boron nitride (BN) [P$\bar{6}$m2] by GFN1-xTB (tight binding) => shear modulus (Hill average) 78.64 GPa, Young's modulus (Hill average) 195.1 GPa, elastic constant C11 837.4 GPa, elastic constant C12 238.8 GPa, elastic constant C13 0.90 GPa [experiment: BN (cubic, F-43m): shear modulus 405 GPa (polycrystal, 298 K); BN (α, P63/mmc): Young's modulus 33.73 GPa (ceramic, 298 K, hot-pressed, perpendicular to pressing direction)]
AgNaS [I4/mmm] by MACE-MPA-0 (machine-learned potential) => shear modulus (Hill average) 6.41 GPa, Young's modulus (Hill average) 17.72 GPa, elastic constant C11 33.25 GPa, elastic constant C12 28.39 GPa, elastic constant C13 13.42 GPa, elastic constant C33 49.00 GPa
iron (Fe) [Im$\bar{3}$m] by PET-OMat-S (machine-learned potential) => shear modulus (Hill average) 81.40 GPa, Young's modulus (Hill average) 199.9 GPa, elastic constant C11 203.6 GPa, elastic constant C12 81.94 GPa, elastic constant C44 98.91 GPa [experiment: shear modulus 80.26 GPa (298 K, 99.9% Fe), Young's modulus 200 GPa (bcc, 298 K), C11 237 GPa (α, bcc, single crystal, 298 K), C12 141 GPa (α, bcc, single crystal, 298 K), C44 114 GPa (single crystal, 300 K)]
AlAs$_2$In$_3$Sb$_2$ [C2] by DFT-PBEsol => shear modulus (Hill average) 25.19 GPa, Young's modulus (Hill average) 64.93 GPa, Poisson's ratio (Hill average) 0.289, Vickers hardness (empirical estimate) 3.803 GPa, longitudinal speed of sound in a polycrystal 3.990 km/s, transverse speed of sound in a polycrystal 2.174 km/s
antiperovskite BPbSc$_3$ by DFT-PBEsol => shear modulus (Hill average) 70.69 GPa, Young's modulus (Hill average) 166.0 GPa, elastic constant C11 199.6 GPa, elastic constant C12 27.60 GPa, elastic constant C44 61.98 GPa, Poisson's ratio (Hill average) 0.174
AlO$_6$V$_3$ [Pm] by SevenNet-l3i5 (machine-learned potential) (remark: doubtful: it relaxed to a cell whose proportions differ from the given one's by over 8%) => shear modulus (Hill average) 50.53 GPa, Young's modulus (Hill average) 137.1 GPa, Poisson's ratio (Hill average) 0.357, longitudinal speed of sound in a polycrystal 7.349 km/s, transverse speed of sound in a polycrystal 3.466 km/s, elastic Debye temperature 524.0 K
GaIn$_4$PSb$_4$ [Cm] by MACE-MPA-0 (machine-learned potential) => shear modulus (Hill average) 19.51 GPa, Young's modulus (Hill average) 51.12 GPa, Poisson's ratio (Hill average) 0.310, Vickers hardness (empirical estimate) 2.947 GPa, longitudinal speed of sound in a polycrystal 3.641 km/s, transverse speed of sound in a polycrystal 1.911 km/s
CoNi$_2$RuSi$_4$ [Pm] by MACE-MPA-0 (machine-learned potential) => shear modulus (Hill average) 84.37 GPa, Young's modulus (Hill average) 216.9 GPa